Calculated properties

Crystal & Case & Theory & Remark & Result \\
\hline
β-Si$_3$N$_4$(0001) functionalized with 6.0 NH$_2$ and 6.0 NH per square nanometer & reaction N-ZrCl2(NH2)* + NH3 → N-ZrCl(NH2)2* + HCl (co-reactant's ligand exchange; following N-H* + ZrCl4 → N-ZrCl3* + HCl and then N-ZrCl3* + NH3 → N-ZrCl2(NH2)* + HCl; the grafted Zr is bonded to one N and three NH2 of the surface), slab area 1.50 nm² per cell & r2SCAN+rVV10 & this method missed its lab check on barriers & activation barrier (from the adsorbed state) 0.95 eV; transition-state energy (relative to the separated reactants) 0.44 eV; reverse barrier (from the adsorbed products) 0.86 eV; overall barrier (largest rise from any state to a later one, desorption included) 1.86 eV \\
Ge(111) with a monolayer of H (one on each outermost Ge atom) & etch step (*Ge)SiH3 + HCl(g) → *GeH + SiH3Cl(g) (HCl breaking the last Si-Ge back bond), supercell cross-section 1.25 nm² & r2SCAN+rVV10 & this method missed its lab check on barriers & activation barrier (from the adsorbed state) 1.32 eV; transition-state energy (relative to the separated reactants) 1.16 eV; reverse barrier (from the adsorbed products) 1.83 eV; overall barrier (largest rise from any state to a later one, desorption included) 1.32 eV \\
OH-covered a-SiO$_2$ with 4.1 OH sites per nm² & reaction O-H* + Zr(NMe2)4 → O-Zr(NMe2)3* + HNMe2 (first ligand exchange), slab area 1.45 nm² per cell & RPBE//r2SCAN+rVV10 & r2SCAN+rVV10 missed its lab check on barriers; a higher saddle may lie on the way; a lower path may exist; one patch of a glass that a learned potential made; other bonds change too; the saddle covers only a later part of the step & activation barrier (from the start of the path) 0.40 eV; transition-state energy (relative to the separated reactants) -0.24 eV; overall barrier (largest rise from any state to a later one, desorption included) 0.92 eV \\
hydroxylated bixbyite In$_2$O$_3$(111) (3.4 bridging OH nm⁻²) & reaction O-H* + Sn(OMe)4 → O-Sn(OMe)3* + MeOH (first ligand exchange), periodic surface cell, 1.78 nm² & r2SCAN+rVV10 & this method missed its lab check on barriers; a lower path may exist; the saddle may be that of another motion & activation barrier (from the adsorbed state) 1.26 eV; transition-state energy (relative to the separated reactants) -2.35 eV; reverse barrier (from the adsorbed products) 0.24 eV; overall barrier (largest rise from any state to a later one, desorption included) 1.83 eV \\